DFT results

HSE06 hybrid DFT run on BN (F-43m), Mn on B's site, charge -1, spin 5/2, about Td symmetry, nucleus: N with 4 B at 1.54 to 1.57 Å, 3.99 Å from the atom with the most spin, mean of 12 alike finished: atomic p spin population ρp (PAW sphere) = 0.005 electrons
DFT (PBEsol) run on β-Si3N4(0001) (OH: 6.0 nm⁻², NH: 6.0 nm⁻²), band of the rock of CH3 bonded to Si (mixed with the torsion of OH bonded to Si; the 3rd highest in wavenumber of 3 such; 3 modes per cell) at the reacting site after the step O-H* + SiMe3(NMe2) → O-SiMe3* + HNMe2, 1.5 nm² cell (remark: such values missed their lab check in r2SCAN+rVV10; the product may have lower forms; less sure, as it couples to atoms that were held) finished: harmonic band position averaged over modes with intensities as weights = 690 cm-1
DFT (PBEsol) run on Ag diffusion along the coincidence-site-lattice interface between Ru(0001) and Ti-terminated TiN(111), matched at 16:13 surface cells, rotated by 13.9°, TiN strained by 0.3% and 0.3% (remark: the same calculation in r2SCAN missed its lab check; an idealized interface) finished: migration energy of the Ag–vacancy pair on Ru sites along [2-1-10] = 2.52 eV, migration energy of the Ag–vacancy pair on Ru sites along [01-10] = 2.52 eV
r2SCAN meta-GGA run on diffusion of the pair of substitutional C and a vacancy on Si sites along the (112)[1-10] symmetric tilt grain boundary in C11b WSi2 (remark: not checked against measurements) finished: E_segr vs the same defect in bulk WSi2 (<0 = bound) = -3.46 eV
harmonic transition-state theory on r²SCAN+rVV10//rev-vdW-DF2 run on the reaction N2H4* → NH2NH* + H* on Ir(111) precovered with 1.9 acac per nm², 1.61 nm² cell, acac: acetylacetonate (remark: the same calculation in rev-vdW-DF2 missed its lab check on clean surfaces' barriers; any barrier to entering the layer is left out) finished: log10 of the reactive uptake coefficient at 300 °C, excluding site blocking by the layer = 0.0
r2SCAN meta-GGA run on amorphous In-Ga-Zn oxide (In:Ga:Zn = 1:2:1), O atom (bonded to 2 Ga and 1 Zn; 2.85 Å from the defect) at an O vacancy (charge +2; the missing O was bonded to 1 In and 3 Ga; nearest metals In at 2.0 Å, Ga at 2.3 Å, Ga at 2.3 Å, Ga at 2.6 Å and Ga at 3.4 Å) (remark: such values missed their lab check; a learned potential made the glass; includes a lasting rearrangement of the glass) finished: nuclear quadrupole coupling constant C_Q of ¹⁷O = 5.51 MHz, EFG asymmetry parameter η = 0.46
LAK on r²SCAN geometries run on a-InGaO (In:Ga = 3:1), H atom (neighbours Ga at 1.65 Å (which has 4 O), In at 1.81 Å (5 O); nearest O at 2.44 and 2.47 Å; H at 2.08 Å) at an O vacancy holding two H (charge 0; as two H on metals; the missing O was bonded to 3 In and 1 Ga; nearest metals Ga at 2.1 Å, In at 2.2 Å, In at 2.2 Å, In at 2.3 Å and In at 3.6 Å) (remark: such values missed their lab check, which had only other elements; a learned potential made the glass) finished: ²H quadrupole coupling constant C_Q = 0.084 MHz, EFG asymmetry parameter η = 0.31
HSE06 on r²SCAN+rVV10 geometries run on CuInP2S6-type monolayer of CuGaP2S6 in its polar form, the polar form is taken with its dipole pointing up, in an applied vertical field D/ε0, positive upward, atoms held fixed (remark: not checked against measurements) finished: out-of-plane electronic sheet polarizability divided by ε_0 (slope of the potential step as a function of field) = 4.99 Å
r2SCAN meta-GGA run on molybdenum (Im-3m, #229), vacancy-mediated calcium diffusion, on Mo's site, paired with a vacancy of Mo finished: q_Bader(Ca) at the transition state = 1.08 e, local magnetic moment on Ca in the transition state = 0 Bohr magnetons, V_rel (saddle point) = 0.7 Å3, shortest Ca-Mo interatomic distance at the saddle point = 2.78 Å
rev-vdW-DF2//r²SCAN+rVV10 run on H-passivated Ge(110), reaction Ga(CH3)3(g) + H* → Ga(CH3)2* + CH4(g) (exchange with a surface group; the two bonds swap partners) at a surface Ge atom, 1.36 nm² cell (remark: not checked against measurements) finished: activation barrier from the adsorbed state = 0.99 eV, energy of the transition state above the separated reactants = 0.60 eV, reverse reaction barrier relative to the adsorbed product state = 1.80 eV, effective energy barrier including the desorption step (largest climb from any state to any later state) = 0.99 eV
r²SCAN ΔSCF run on amorphous multicomponent oxide with In, Ga and Zn cations in a mole ratio of 2:3:1, Ga atom (with a share of the trapped electrons; neighbours O at 1.93, 1.95 and 1.99 Å; nearest metal Zn at 2.51 Å; 1.77 Å from the defect) at an O vacancy with one H 3.9 Å away (charge -1; as H on metal; the missing O was bonded to 1 In, 2 Ga and 1 Zn; the metals nearest to the vacant site are Zn at 1.5 Å, Ga at 1.8 Å, Ga at 2.1 Å, Zn at 2.6 Å and In at 3.6 Å) (remark: not checked against measurements; a learned potential made the glass; metals trap two of the electrons, and in HSE06 such forms are almost never as stable as charge +1; without the cell's charged background, about 0.2 eV higher per unit of positive charge) finished: Ga 2p core-level binding energy shift relative to the Ga average in the defect-free film = -0.98 eV
ωB97X-D3(BJ) run on exit-channel complex of the gas-phase TaI5 + GeH4 → TaHI4 + GeH3I ligand exchange, singlet finished: ΔS with respect to the free reactants at 298 K and 1 bar = -137.8 J/(mol K), net Hirshfeld charge on the first reactant moiety = -0.06 e
r²SCAN on r²SCAN+rVV10 geometries run on NH2/H-terminated AlN(10-10) (one NH2 on each top-layer Al, one H on each top-layer N), N atom (bonded to 2 C and Hf) of intact adsorbed Hf(NMe2)4, coverage 1.08 per nm² finished: initial-state Bader charge of N (no core hole) = -1.29 e, Bader atomic charge q(N) in the core-hole final state, hole charge counted = -1.21 e, adsorbate Bader electron gain in the core-hole state (overstates charge transfer) = 0.11
HISS + one-dimensional multiphonon theory with HSE06 coupling run on 3C-carborundum, tungsten-on-silicon substitution, net spin 1 μB at charge +1 and 2 μB at charge 0 (remark: other routes probably dominate; such values missed their lab check badly, and real capture can be far faster) finished: electron trapping cross-section at 300 K, direct multiphonon mechanism, trap charge +1 before capture = 6.5e-20 cm²
rev-vdW-DF2//r²SCAN+rVV10 run on initially bare monoclinic WO3(001), after replacing 1.8 O per nm² by 2 Br each, 1.08 nm² cell finished: vacuum-level shift ΔE_vac from the unmodified surface, with the slab-interior potential as reference = 0.10 eV
HSE06 hybrid DFT run on H interstitial near the o-Hf0.5Zr0.5O2(100)/a-Al2O3 interface, 1.4 Å into the orthorhombic Hf0.5Zr0.5O2 from interface 1, bonded to 1 O + 1 Zr at charge +1, bonded to 2 Hf + 1 Zr at charge -2, Fermi level at the VBM of orthorhombic Hf0.5Zr0.5O2, against H2 molecules (remark: one site in one model; the H stays a proton, with its electrons on the stack's own atoms; not checked against measurements) finished: formation energy of the defect with charge q = 0 = 2.38 eV